Compound, Case, Functional, Remark, E(slab with both reactants co-adsorbed) − E(slab) − ΣE(isolated molecules) [eV], E(separated products) − E(separated reactants) [eV], Reaction energy from separated reactants to adsorbed products [eV], Desorption energy E_des of both gas-phase products [eV]
α-cristobalite SiO₂(101) with a surface F concentration of 4.9 × 10¹⁴ atoms/cm², "etch step (*O)SiF3 + HF(g) + H2O(g) → *OH + H2O(g) + SiF4(g) (HF breaking the last Si-O back bond, with H2O as the proton's relay; once the site has reacted with 2 HF), A_cell = 1.63 nm²", HSE06-D3(BJ)//r2SCAN+rVV10 with a CCSD(T) cluster correction, not checked against measurements, -0.93, -0.11, -0.95, 0.84